DFT results

| Crystal | Space group | Method | Volume [Å³/atom] |
|---|---|---|---|
| monoclinic MoReSe4 | Cm | PBE+D3(BJ) | 20 |